First-principles data

| crystal | case | method | remark | ΔE$_{diss}$(0 K) [eV] |
|---|---|---|---|---|
| gas-phase dissociation Al(Me-amd)⁻ → Al + Me-amd⁻ | Me-amd: N,N'-dimethylacetamidinato | ωB97M-V//ωB97X-D3(BJ) | not checked against measurements; the ion is at best metastable; a dipole-bound anion wouldn't show in this basis | 2.27 |
| the gas-phase dissociation SiH3(dmp)⁺ (rearranged) → SiH3 + dmp⁺ (rearranged) | dmp: 3-dimethylaminopropyl | ωB97M-V//ωB97X-D3(BJ) | not checked against measurements | 0.95 |
| the gas-phase dissociation SnH2(OMe2)⁺ → SnH2 + Me2O⁺ | - | ωB97M-V//ωB97X-D3(BJ) | not checked against measurements | 3.08 |
| gas-phase dissociation GaEtCl⁻ → GaCl⁻ + C2H5 | - | ωB97M-V//ωB97X-D3(BJ) | not checked against measurements | 2.36 |
| the gas-phase dissociation FeCp(SiH3)(CO)⁺ (rearranged) → Fe(SiH3)(CO) + Cp⁺ | - | ωB97M-V//ωB97X-D3(BJ) | not checked against measurements; a ground state's spin is unsure | 4.61 |
| O⁻ formation from gas-phase NbO(NH$_{2}$)⁻ by neutral loss of Nb(NH$_{2}$) | - | ωB97M-V//ωB97X-D3(BJ) | not checked against measurements; a ground state's spin is unsure | 6.73 |
| anion dissociation (RuF2(NH2)⁻ → RuF(NH2) + F⁻, gas phase) | - | ωB97M-V//ωB97X-D3(BJ) | not checked against measurements | 2.65 |
| the gas-phase dissociation Si(OMe)3(OPh)⁺ → Si(OMe)3⁺ + OPh | - | ωB97M-V//ωB97X-D3(BJ) | not checked against measurements | 2.72 |